Computed values

We ran r2SCAN+rVV10 on the N-terminated TaN(11−21) (ε-TaN structure)–Ta(110) interface (remark: this method failed its lab check) and found that its work of separation is 4.25 J m-2, its adhesion work (no more than twice the surface energy of the metal) is 4.25 J m-2 and its Young's contact angle is 61 deg.

We ran r2SCAN+rVV10 on the InGaO$_3$(10-12)/Ag$_3$PS$_4$(100) interface and found that its work of separation is 0.80 J m-2, its minimum distance across the interface d$_{min}$ is 2.08 Å and its interface dipole is 0.73 eV.

When P4/mbm Nb3B2(110) on Pm-3m ScRh3(110) is calculated with r2SCAN+rVV10, the work of separation is 5.28 J m-2, the minimum distance across the interface d$_{min}$ is 2.03 Å and the work function difference (Nb$_3$B$_2$ minus ScRh$_3$) is 0.50 eV.

When Fddd TiGe2(111) on R-3m Y2C(0001) is calculated with r2SCAN+rVV10, the work of separation is 2.66 J m-2, the minimum distance across the interface d$_{min}$ is 2.83 Å and the work function difference (TiGe$_2$ minus Y$_2$C) is 0.46 eV.

We ran r2SCAN+rVV10 on the CoSn$_2$(110)/Y$_2$SiO$_5$(20-1) interface (remark: this method failed a lab check: work of separation) and found that its work of separation is 0.69 J m-2.

We ran r2SCAN+rVV10 on the Ru(10-10)/BPO$_4$(100) interface (remark: this method failed a lab check: work of separation) and found that its work of separation is 0.48 J m-2.

We ran r2SCAN+rVV10 on Fm-3m ThP(100) on Pm-3m NbRh3(100) and found that its work of separation is 3.68 J m-2, its minimum distance across the interface d$_{min}$ is 2.45 Å and its work function difference (ThP minus NbRh$_3$) is -1.80 eV.

We ran r2SCAN+rVV10 on P63/mmc SrIn2P2(0001) on Fm-3m Rb2Se(111) and found that its work of separation is 0.38 J m-2, its minimum distance across the interface d$_{min}$ is 2.82 Å and its interface dipole is 3.49 eV.

We ran r2SCAN+rVV10 on the InGaAs$_2$(112) [zincblende (110)]/AlGaAs$_2$(100) [zincblende (110)] interface, lattice match 3 and found that its work of separation is 1.75 J m-2, its closest atomic contact across the interface is 2.43 Å and its interface dipole is -0.04 eV.

When the Fe(110)/Nb(110) interface is calculated with r2SCAN+rVV10, the work of separation is 4.80 J m-2, the minimum distance across the interface d$_{min}$ is 2.60 Å and the work function difference (Fe minus Nb) is 0.30 eV.

When the W$_2$C(101) (ζ-Fe2N structure)–Cr(110) interface is calculated with r2SCAN+rVV10, the work of separation is 4.30 J m-2, the adhesion work (no more than twice the surface energy of the metal) is 4.30 J m-2, the Young's contact angle is 68 deg and the equilibrium interface separation d$_{eq}$ is 1.38 Å.

When P21/c Mg3P2O8(011) on Pnma GeS(001) is calculated with r2SCAN+rVV10, the work of separation is 0.20 J m-2, the minimum distance across the interface d$_{min}$ is 2.79 Å and the interface dipole is 0.08 eV.

When the CoSi(100)/SrHCl(001) interface is calculated with r2SCAN+rVV10 (remark: this method failed a lab check: work of separation), the work of separation is 0.38 J m-2.

We ran r2SCAN+rVV10 on R-3 La4Ti3O12(0001) on C2/c Nb2O5(100) and found that its work of separation is 1.14 J m-2, its minimum distance across the interface d$_{min}$ is 1.91 Å and its interface dipole is -1.89 eV.

When Fm-3m La(111) on P-3m1 Sb2Te(0001) is calculated with r2SCAN+rVV10, the work of separation is 2.07 J m-2, the minimum distance across the interface d$_{min}$ is 3.03 Å and the work function difference (La minus Sb$_2$Te) is -1.02 eV.

We ran r2SCAN+rVV10 on Pd(001) on AlN(10−10) (wurtzite structure) (remark: this method failed its lab check) and found that its work of separation is 2.78 J m-2, its adhesion work (no more than twice the surface energy of the metal) is 2.78 J m-2 and its Young's contact angle is 71 deg.

When the RuO$_2$(110)/ScPd$_3$(100) interface is calculated with r2SCAN+rVV10, the work of separation is 3.20 J m-2, the minimum distance across the interface d$_{min}$ is 2.04 Å and the work function difference (RuO$_2$ minus ScPd$_3$) is 1.34 eV.

We ran r2SCAN+rVV10 on the YF$_3$(010)/SrBiO$_3$(10-1) interface and found that its work of separation is 1.03 J m-2, its minimum distance across the interface d$_{min}$ is 2.25 Å and its interface dipole is 1.40 eV.

We ran r2SCAN+rVV10 on the Zr-terminated SrZrO$_3$(101) (orthorhombic perovskite structure)–Ir(111) interface (remark: this method failed a lab check: a work of adhesion's change between two substrates) and found that its work of separation is 1.53 J m-2, its adhesion work (no more than twice the surface energy of the metal) is 1.53 J m-2 and its Young's contact angle is 118 deg.

We ran r2SCAN+rVV10 on the SrO-terminated SrTiO$_3$(001) (cubic perovskite structure)–Co(0001) interface (remark: this method failed a lab check: a work of adhesion's change between two substrates) and found that its work of separation is 0.98 J m-2, its adhesion work (no more than twice the surface energy of the metal) is 0.98 J m-2 and its Young's contact angle is 128 deg.

When the Cu$_3$Sn(001)/MgBe$_2$N$_2$(10-11) interface is calculated with r2SCAN+rVV10 (remark: this method failed a lab check: work of separation), the work of separation is 0.70 J m-2.

We ran r2SCAN+rVV10 on Pmc21 ScAlN2(010) [wurtzite (10-10)] on R-3m KLaO2(10-14) and found that its work of separation is 1.20 J m-2, its minimum distance across the interface d$_{min}$ is 2.14 Å and its interface dipole is 1.55 eV.

When the TbMg(110)/cubic BN(110) interface is calculated with r2SCAN+rVV10 (remark: this method failed a lab check: work of separation), the work of separation is 1.65 J m-2.

We ran r2SCAN+rVV10 on the SrMg(100)/cubic TaN(100) interface and found that its work of separation is 1.70 J m-2, its minimum distance across the interface d$_{min}$ is 2.07 Å and its work function difference (SrMg minus TaN) is 0.28 eV.